Simulation summary

LDA gives the (100) surface of CdZn2S2Se (I-4m2) (5.9 Å film) (remark: doubtful: it includes the strain energy of another functional's geometry) a surface energy per unit area of 0.59 J/m2.
SevenNet-0 (machine-learned potential) predicts that a (100) slab of LaAu2Si2 (I4/mmm) (4.4 Å slab) has a surface energy per unit area of 0.72 J/m2.
PBE predicts that a (11-20) slab of TiNbAlC (P6_3mc) (7.7 Å slab) has a surface energy per unit area of 2.55 J/m2.
SevenNet-0 (machine-learned potential) predicts that a (11-20) slab of CdHgS2 (R3m) (8.4 Å slab) has a surface energy per unit area of 0.23 J/m2.
PBEsol gives a (100) slab of BVS4 (I-4) (5.1 Å slab) a surface energy per unit area of -0.03 J/m2.
PBEsol predicts that a (11-20) slab of hexagonal close-packed titanium (8.8 Å slab) (remark: doubtful: it includes the strain energy of another functional's geometry) has a surface energy per unit area of 2.24 J/m2. Experiment gives Ti (P63/mmc) a mean surface energy of 1.7 J/m².
PBE+D3(BJ) gives a (11-20) slab of CdZn3S4 (P3m1) (3.9 Å slab) (remark: doubtful: it includes the strain energy of another functional's geometry) a surface energy per unit area of 0.59 J/m2.
PET-OMat-S+D3(BJ) (machine-learned potential) predicts that a (100) slab of In2AlP2As (Imm2) (8.3 Å slab) has a surface energy per unit area of 0.85 J/m2.
MACE-MPA-0 (machine-learned potential) predicts that a (100) slab of CeO2 (cerium(IV) oxide) (I4_1/amd) (4.2 Å slab) has a surface energy per unit area of 0.56 J/m2. Experiment gives CeO2 (Fm-3m) a mean surface energy of 1.16 J/m² (surface enthalpy, anhydrous surface, averaged over facets, calorimetry on nanoparticles).
revPBE predicts that a (11-20) slab of HgZnSe2 (P3m1) (4.1 Å slab) (remark: doubtful: it includes the strain energy of another functional's geometry) has a surface energy per unit area of 0.08 J/m2.
SevenNet-0 (machine-learned potential) gives a (11-20) slab of Mg2ZnO3 (P-3m1) (9.0 Å slab) a surface energy per unit area of 1.89 J/m2.
SevenNet-l3i5 (machine-learned potential) predicts that a (110) slab of NbC (niobium(IV) carbide) (F-43m) (6.8 Å slab) has a surface energy per unit area of 1.68 J/m2. When NbC (Fm-3m) is measured, the mean surface energy is 2.35 J/m².
r2SCAN predicts that a (111) slab of K2PdCl6 (potassium hexachloropalladate) (Fm-3m) (11.5 Å slab) (remark: doubtful: it includes the strain energy of another functional's geometry) has a surface energy per unit area of 0.10 J/m2.
PBEsol predicts that the (0001) surface of alpha-quartz GeO2 (P3221) (7.6 Å film) has a surface energy per unit area of 0.81 J/m2.
SevenNet-0 (machine-learned potential) predicts that a (11-20) slab of YGa2 (P6/mmm) (8.5 Å slab) has a surface energy per unit area of 1.07 J/m2.
MACE-MPA-0 (machine-learned potential) gives a (100) slab of In5P4As (Imm2) (6.4 Å slab) a surface energy per unit area of 0.55 J/m2.
PET-OMAD-S (machine-learned potential) gives the (001) surface of Na4SnS4 (P-421c) (3.5 Å film) a surface energy per unit area of 0.34 J/m2.
PBEsol gives a (001) slab of tetragonal lanthanum carbide (I4/mmm) (13.1 Å slab) a surface energy per unit area of 0.90 J/m2.
r2SCAN predicts that a (110) slab of TiMg (Pm-3m) (7.1 Å slab) has a surface energy per unit area of 1.57 J/m2.
r2SCAN gives a (001) slab of CaC2-type barium dioxide (13.5 Å slab) a surface energy per unit area of 0.34 J/m2.
r2SCAN+SOC predicts that the (11-20) surface of YAl2Si2 (P-3m1) (4.2 Å film) (remark: doubtful: it includes the strain energy of another functional's geometry) has a surface energy per unit area of 1.14 J/m2.
PBEsol gives the (11-20) surface of Mg2Zn3S5 (R3m) (7.7 Å film) a surface energy per unit area of 0.52 J/m2.
r2SCAN+D3(BJ) predicts that a (010) slab of Al3NPSb (Cm) (7.3 Å slab) (remark: doubtful: it includes the strain energy of another functional's geometry) has a surface energy per unit area of 0.73 J/m2.
PBE+U predicts that the (010) surface of CrF2 (P21/c) (11.6 Å film) has a surface energy per unit area of 0.86 J/m2.
PET-OMAD-S (machine-learned potential) predicts that the (311) surface of W (Im-3m) (4.8 Å film) has a surface energy per unit area of 3.83 J/m2. In experiments on W (bcc, Im-3m), the mean surface energy is 2.8 J/m².
PBE predicts that the (010) surface of TiSi (Cmmm) (8.2 Å film) (remark: doubtful: it includes the strain energy of another functional's geometry) has a surface energy per unit area of 1.14 J/m2.
PBEsol gives the (001) surface of C54 TiSi2 (Fddd) (8.5 Å film) a surface energy per unit area of 2.16 J/m2.
PET-OMat-S (machine-learned potential) predicts that a (11-20) slab of Ti4CoAlN2 (P-6m2) (4.4 Å slab) has a surface energy per unit area of 2.17 J/m2.
PET-OMat-S (machine-learned potential) predicts that a (0001) slab of HfTi3 (P6_3/mmc) (7.0 Å slab) has a surface energy per unit area of 1.72 J/m2.
PBE predicts that a (010) slab of IrPtGeSi (P2_1/m) (3.7 Å slab) has a surface energy per unit area of 1.11 J/m2.
PBEsol gives the (001) surface of MoAl12 (Im-3) (11.3 Å film) a surface energy per unit area of 1.35 J/m2.
PBE+D3(BJ) predicts that a (100) slab of Al3P2As (Imm2) (3.9 Å slab) (remark: doubtful: it includes the strain energy of another functional's geometry) has a surface energy per unit area of 0.93 J/m2.